Simulation summary

r2SCAN meta-GGA gives Ni2Hf4SbAs [Pm, monoclinic] an absorption of a small sphere in water (400 to 700 nm) of 14 μm²/μm³ and an absorption of a small sphere in water (700 to 1350 nm) of 7.1 μm²/μm³.
r2SCAN meta-GGA predicts that Ti5HfN5 [C2/m, monoclinic] has an absorption of a small sphere in water (400 to 700 nm) of 25 μm²/μm³ and an absorption of a small sphere in water (700 to 1350 nm) of 4.2 μm²/μm³.
r2SCAN meta-GGA predicts that Au5Ge2Bi2 [C2/m, monoclinic] has an absorption of a small sphere in water (400 to 700 nm) of 14 μm²/μm³ and an absorption of a small sphere in water (700 to 1350 nm) of 3.8 μm²/μm³.
r2SCAN meta-GGA gives PdIr2Mg6 [P-3m1, trigonal] an absorption of a small sphere in water (400 to 700 nm) of 21 μm²/μm³ and an absorption of a small sphere in water (700 to 1350 nm) of 5.1 μm²/μm³.
r2SCAN+rVV10 predicts that SrSb2 [Cmm2] has an absorption of a small sphere in water (400 to 700 nm) of 14 μm²/μm³ and an absorption of a small sphere in water (700 to 1350 nm) of 4.5 μm²/μm³.
r2SCAN meta-GGA gives Fe6ScSi6 [P6/mmm, hexagonal] an absorption of a small sphere in water (400 to 700 nm) of 13 μm²/μm³ and an absorption of a small sphere in water (700 to 1350 nm) of 5.1 μm²/μm³.
r2SCAN meta-GGA gives Sn4Pd15Sb [P4/mmm, tetragonal] an absorption of a small sphere in water (400 to 700 nm) of 13 μm²/μm³ and an absorption of a small sphere in water (700 to 1350 nm) of 2.6 μm²/μm³.
r2SCAN meta-GGA predicts that Pd4YLa2Ge3 [P-4m2, tetragonal] has an absorption of a small sphere in water (400 to 700 nm) of 19 μm²/μm³ and an absorption of a small sphere in water (700 to 1350 nm) of 7.1 μm²/μm³.